vdW-DF-C09 run on CdSb (space group Pbca), (001) biaxial strain, ε = +1% finished: E_strain = 1.285 meV atom⁻¹, average of the two in-plane principal stresses (tension taken as positive) = 0.721 GPa
PET-OMat-S (machine-learned potential) run on W2ZnCdO8 (space group P2), (010) biaxial strain, ε = +1.5% finished: E_strain = 3.481 meV atom⁻¹, average of the two in-plane principal stresses (tension taken as positive) = 2.954 GPa
PET-OMAD-S (machine-learned potential) run on SnCdS2 (space group P4/mmm), +3% uniaxial strain along [100], other dimensions held finished: E_strain = 6.009 meV atom⁻¹, σ (uniaxial, tension positive) = 2.865 GPa
DFT (PBEsol) run on SnPb (space group R-3m), (10-10) biaxial strain, ε_∥ = +3%, ε_⊥ = 0 (remark: doubtful) finished: E_strain = 15.16 meV atom⁻¹
GFN1-xTB (tight binding) run on TiN, [110] axis strained uniaxially by +0.75% finished: E_strain = 0.479 meV atom⁻¹, σ (uniaxial, tension positive) = 1.974 GPa
PET-OMat-S (machine-learned potential) run on Sn2Zn3Pt3 (space group Pmm2), [100] axis strained uniaxially by -1.6% finished: E_strain = 0.870 meV atom⁻¹, σ (uniaxial, tension positive) = -0.821 GPa
PBE+D3(BJ) run on MoWS2Se2 (space group P3m1), (0001) biaxial strain, ε = -2% finished: E_strain = 12.45 meV atom⁻¹, average of the two in-plane principal stresses (tension taken as positive) = -5.569 GPa
DFT (PBEsol) run on Ga2In4P3Sb3 (space group Cm), (001) biaxial strain, ε_∥ = +1.6%, ε_⊥ = 0 finished: E_strain = 5.235 meV atom⁻¹, average of the two in-plane principal stresses (tension taken as positive) = 1.886 GPa